beta-ferrous molybdate | r2SCAN+U | gain of the lowest order found, collinear or not, over the try's own: 0.0 meV per magnetic atom | gain of a non-collinear order with the crystal held: 0.0 meV per magnetic atom | gain of a non-collinear order over the lowest collinear one: 0.0 meV per magnetic atom | gain of a non-coplanar order over the lowest flat or collinear one: 0.0 meV per magnetic atom | lead of the lowest order, collinear or not, over parallel spins: 1.4 meV per magnetic atom | magnetisation with spins free to turn: 0.00 T
orthorhombic Li2MnGeO4 (Pmn2_1) | r2SCAN+U | gain of the lowest order found, collinear or not, over the try's own: 0.0 meV per magnetic atom | gain of a non-collinear order with the crystal held: 0.0 meV per magnetic atom | gain of a non-collinear order over the lowest collinear one: 0.0 meV per magnetic atom | gain of a non-coplanar order over the lowest flat or collinear one: 0.0 meV per magnetic atom | lead of the lowest order, collinear or not, over parallel spins: 4 meV per magnetic atom | magnetisation with spins free to turn: 0.00 T
angelellite (Fe4O3(AsO4)2) | r2SCAN+U | gain of the lowest order found, collinear or not, over the try's own: 0.0 meV per magnetic atom | gain of a non-collinear order with the crystal held: 0.0 meV per magnetic atom | gain of a non-collinear order over the lowest collinear one: 0.0 meV per magnetic atom | gain of a non-coplanar order over the lowest flat or collinear one: 0.0 meV per magnetic atom | lead of the lowest order, collinear or not, over parallel spins: 143 meV per magnetic atom | magnetisation with spins free to turn: 0.00 T